Formula & Space group & Case & Theory & Remark & Result \\
\hline
CoNi₃Si₄ & R3 & applied [0001]–[112̄0] shear of +4.5% & PET-OMat-S (machine-learned potential) & - & E_strained − E_unstrained 4.421 meV atom⁻¹; shear stress 2.781 GPa \\
PtS₂ & P3̄m1 & [11̄00] axis strained uniaxially by +2% & PBE+D3(BJ) & doubtful: differences from other cells or methods may come from unequal k-meshes, smearings or other settings & frequency of the lowest Γ-point optical mode (negative values denote imaginary frequencies) 285.8 cm⁻¹ \\
Pt₄Ni₂Ge₃ & Amm2 & uniaxial [001] strain of +1%, laterally clamped & PET-OMat-S (machine-learned potential) & doubtful: a control may not isolate what it is meant to, or may not be quite as described & E_strained − E_unstrained 0.969 meV atom⁻¹; uniaxial stress (tension positive) 2.053 GPa \\
ordered LiIn₀.₅Ga₀.₅O₂ & P6̄m2 & - & MACE-MPA-0 (machine-learned potential) & - & cell volume per atom 12.6 Å³ per atom \\